With DFT (r2SCAN), we obtain for a tetragonal Al3Zr(100) slab (film 6.0 angstroms in thickness) a surface energy σ of 1.84 J m⁻².
Calculations on an ordered Ga0.75Al0.25As(11-20) slab (P3m1) (film 8.0 angstroms in thickness) with DFT (r2SCAN) yield a surface energy σ of 0.66 J m⁻².
Calculations on an AlGa4AsSb4(010) slab (Cm) (film 6.4 angstroms in thickness) with DFT-PBEsol yield a surface energy σ of 0.60 J m⁻².
With DFT-PBEsol, we obtain for an Ag2RuSc3(110) slab (P4/mmm) (film 6.9 angstroms in thickness) a surface energy σ of 1.49 J m⁻².
With DFT-PBEsol, we obtain for a Ba2GeBi2(010) slab (C2/m) (film 9.2 angstroms in thickness) a surface energy σ of 0.54 J m⁻².
With DFT (r2SCAN), we obtain for a CoZr2Ge2(010) slab (C2/m) (film 7.9 angstroms in thickness) a surface energy σ of 2.19 J m⁻².
Calculations on an Ag6Sr2Ba(10-10) slab (P6/mmm) (film 7.1 angstroms in thickness) with DFT (r2SCAN) yield a surface energy σ of 0.73 J m⁻².
With hybrid DFT (HSE06), we obtain for an orthorhombic perovskite VYbO3(001) slab (film 10.3 angstroms in thickness) (remark: doubtful: it includes the strain energy of another functional's geometry) a surface energy σ of 3.71 J m⁻².
With PET-OMat-S (machine-learned potential), we obtain for an Au5Hf(010) slab (Cmmm) (film 12.0 angstroms in thickness) a surface energy σ of 0.81 J m⁻².
With DFT (LDA), we obtain for a V3S4(110) slab (C2/m) (film 12.2 angstroms in thickness) (remark: not the ground state; doubtful: it includes the strain energy of another functional's geometry) a surface energy σ of 1.36 J m⁻².
With DFT (r2SCAN), we obtain for a CuCo2Ti2(101) slab (P4/mbm) (film 10.5 angstroms in thickness) a surface energy σ of 2.22 J m⁻².
Calculations on a Sc6PAs5(010) slab (C2/m) (film 5.7 angstroms in thickness) with DFT (LDA) (remark: doubtful: it includes the strain energy of another functional's geometry) yield a surface energy σ of 1.70 J m⁻².
Calculations on a Zr2O(11-20) slab (P-3m1) (film 8.2 angstroms in thickness) with MS-PBEl (remark: doubtful: it includes the strain energy of another functional's geometry) yield a surface energy σ of 1.78 J m⁻².
Calculations on an In2TaTi(110) slab (P4/mmm) (film 6.2 angstroms in thickness) with DFT-PBEsol yield a surface energy σ of 1.51 J m⁻².
With DFT-PBEsol, we obtain for a ZrScPSe(11-20) slab (R3m) (film 5.5 angstroms in thickness) a surface energy σ of 1.45 J m⁻².
With hybrid DFT (HSE06), we obtain for a TaSrF7(010) slab (P21/m) (film 7.2 angstroms in thickness) a surface energy σ of 0.20 J m⁻².